Within r2SCAN+rVV10, Ni₂ZnB₂ (nickel zinc boride) in Cmmm, No. 65 is found to have a density of 7.54 g/cm³, a cohesive energy of 5.00 eV/atom and a states at Fermi level of 0.234 per eV per atom.
magnesium ditelluride in Pnnm, No. 58 was studied in PBE, where its density equals 5.00 g/cm³, its energy above competing phases equals 44 meV/atom and its cohesive energy equals 2.65 eV/atom.
Within r2SCAN+rVV10, CaNi3O6 in C2/m is found to have a density of 4.62 g/cm³, an energy above competing phases of -6 meV/atom and a cohesive energy of 4.96 eV/atom.
LaReSi in P4/nmm (no spin) was studied in PBE, where its density equals 9.04 g/cm³, its cohesive energy equals 5.95 eV/atom and its states at Fermi level equals 0.80 per eV per atom.